r2SCAN+rVV10 predicts that Cs3BaGe2Br9 [P-3m1] has an electrons per atom (filled shells, Ge 4p) of 1.7, an electrons per atom (filled shells, Br 4p) of 5.6 and a band centre from the valence band top (filled shells, Br 4p) of -2.52 eV.